RbK3Na2As2 [P3m1], -3% uniaxial strain along [11-20]
functional: N12-SX
computed minimum vertical band gap: 0.643 eV
ΔE vs. the undeformed cell: 3.249 meV per atom
uniaxial normal stress (compression negative): -1.036 GPa

Au2ZnSiS4 [Pmn2_1], -1.2% biaxial strain in the (001) plane
functional: r²SCAN0
computed minimum vertical band gap: 3.588 eV

Pb2SnSe2Te [P-3m1], +1.5% biaxial strain in the (10-10) plane
functional: HISS
computed minimum vertical band gap: 0.673 eV
ΔE vs. the undeformed cell: 3.593 meV per atom
average in-plane stress (σxx + σyy)/2 (tensile > 0): 1.261 GPa

K2Li2SeTe [P4mm]
functional: r2SCAN
computed minimum vertical band gap: 3.000 eV

GeSi9 [R3m]
functional: HSE06
computed minimum vertical band gap: 2.081 eV
harmonic average of the effective mass of holes over crystal directions: 0.214 m_0

NH4At [Imm2], -2% biaxial strain in the (001) plane
functional: HSE06
computed minimum vertical band gap: 3.923 eV

KSbTe2 [R3m]
functional: PBEsol
computed minimum vertical band gap: 1.198 eV

Cd2Hg2ZnS5 [Cm]
functional: revPBE0
computed minimum vertical band gap: 2.147 eV

MgBi4O8 [P-1]
functional: r2SCAN
computed minimum vertical band gap: 1.228 eV

In2AlGaSe4 [P1], +0.8% biaxial strain in the (001) plane
functional: sX-LDA
computed minimum vertical band gap: 1.091 eV

Ba2Sc2O5 [P4/mmm], at 6 GPa
functional: DD-PBE0
computed minimum vertical band gap: 3.643 eV

Ag2TiSe3 [Imm2], on the lattice of Ag2SnSe3
functional: HSE06
computed minimum vertical band gap: 2.019 eV